Computed values

Ag3TaTe3Se (space group R3m), donors: 5, acceptors: 5, bias: 0.3
functional: HSE06 with spin-orbit coupling
theoretical excess of its least direct gap over that gap: 0.55 eV
density-of-states mass of the n side's electrons: 2.93 mₑ